Computed values

amorphous In-Ga-Zn oxide (In:Ga:Zn = 1:2:1), O atom (bonded to 1 In and 2 Ga; 3.94 Å from the defect) at an O vacancy holding one H (charge -1; as H on metal; the missing O was bonded to 1 In, 1 Ga and 1 Zn; nearest metals Zn at 1.7 Å, Ga at 1.9 Å, In at 2.6 Å, Ga at 3.0 Å and Ga at 3.4 Å) by r²SCAN (remark: such values missed their lab check; a learned potential made the glass; it may ionize in a larger cell; metals trap two of the electrons, and in HSE06 such forms are almost never as stable as charge +1) -> ¹⁷O NMR quadrupolar coupling parameter C_Q 5.44 MHz, quadrupolar asymmetry parameter ηQ 0.48